gaseous P(SMe)3⁺, doublet, cation of: tris(methanethiolato)phosphine by ωB97X-D3(BJ) => P-S distance (center to ligand) 2.030 Å, S-P-S angle 110 degrees